First-principles data

BaRu2Ge2 [Fddd, #70], at 4.5 GPa / r2SCAN / atomic volume 20.7 A^3/atom
Zr2O [P-3m1, #164] / vdW-DF-cx / atomic volume 15.9 A^3/atom